## FeSbTe in P21/c
DFT-r2SCAN results
Fe 3d PDOS per atom integrated over occupied states: 7.1
centroid of the occupied Fe 3d PDOS (E$_{VBM}$ = 0): -1.11 eV
Sb 5s PDOS per atom integrated over occupied states: 1.7
centroid of the occupied Sb 5s PDOS (E$_{VBM}$ = 0): -9.13 eV
Sb 5p PDOS per atom integrated over occupied states: 3.3
centroid of the occupied Sb 5p PDOS (E$_{VBM}$ = 0): -3.05 eV